DFT results

formula & case & theory & remark & magnetic moment of the Co solute [μB] \\
\hline
Co at the Σ7 (0001) twist grain boundary in hcp Ru & substituting for Ru, 0.75 solute atoms per nm² & r2SCAN meta-GGA & the functionals differ on the solute's moment & 1.78 \\
substitutional Co on the Al site at the Σ5(210)[001] symmetric tilt grain boundary of CsCl-type RuAl & solute coverage of 2.51 nm⁻² & DFT-LDA & the functionals differ on the solute's moment & 1.11 \\
CsCl-type NiAl Σ3 (111)[1-10] symmetric tilt boundary with Co replacing Ni & solute coverage of 7.04 nm⁻² & DFT (PBEsol) & the functionals differ on the solute's moment & 0.00 \\
Co at the Σ5 [001] symmetric tilt grain boundary with (310) boundary plane in fcc Ir & substituted for Ir, areal solute concentration 1.07 atoms/nm² & r2SCAN meta-GGA & the solute's site lies off the boundary plane; the functionals differ on the solute's moment & 1.94 \\